First-principles data

## CdMg$_{2}$S$_{4}$Zn in P$\bar{4}$m2
PET-OMat-S+D3(BJ) (machine-learned potential) results
volume: 22.2 Å³ per atom

## Al$_{3}$GaSSeTe$_{2}$ in Cm
optB86b-vdW results
mean electron mass: 0.32 electron masses